Compound & Space group & Case & experimental value & Theory & Result \\
\hline
monoclinic La$_2$O$_2$S$_3$Sn & No. 12 & - & La2O2S3Sn (orthorhombic): density 5.37 g/cm³ (single crystal, calculated from lattice parameters) & DFT (PBE) & crystal density 4.68 g/cm³; ΔE vs. competing phases 55 meV per atom; cohesive energy per atom 5.45 eV/atom \\
CeFeGe3 & I4mm & - & - & r2SCAN meta-GGA & magnetic moment 0.02 μB/atom \\
KMnO2 & I-42d & - & - & r²SCAN+rVV10 & cell volume per atom 14.2 Å^3/atom \\
monoclinic I$_3$NbO & No. 5 & - & - & r²SCAN+rVV10 & ΔE$_f$ -1.21 eV/atom \\
cubic CaIrP & No. 198 & - & - & r2SCAN meta-GGA & crystal density 7.40 g/cm³; ΔE vs. competing phases -92 meV per atom; cohesive energy per atom 5.33 eV/atom; N(E$_F$) 0.19 per eV per atom \\
LaRh2SnSi & P4/nmm & - & - & r2SCAN meta-GGA & bulk modulus K 137 GPa \\
Rh4BeZnAl2 & I4/mmm & - & - & r2SCAN meta-GGA & magnetic moment 0.00 μB/atom \\
tetragonal FeO$_4$Ta & No. 109 & start: r²SCAN & - & spin-polarised G0W0 from r²SCAN & G0W0 quasiparticle energy of the lowest unoccupied d level measured from E$_C$ (r2SCAN start) 0.00 eV \\
Cs2Ga2GeAs4 & C2/c & - & - & r2SCAN meta-GGA & magnetic moment 0.00 μB/atom \\
Hf4Cr3Al5 & P-6m2 & - & - & r2SCAN meta-GGA & maximum on-site magnetic moment 2.40 μB; spin polarization ratio at the Fermi energy (absolute value) 12 % \\
CaNb2N4 & P2/c & - & - & r²SCAN+rVV10 & crystal density 4.86 g/cm³; ΔE vs. competing phases 10 meV per atom; cohesive energy per atom 6.25 eV/atom \\
rhombohedral HgKLuTe$_3$ & No. 160 & - & - & HSE06 hybrid DFT & computed E$_g$^dir 1.43 eV \\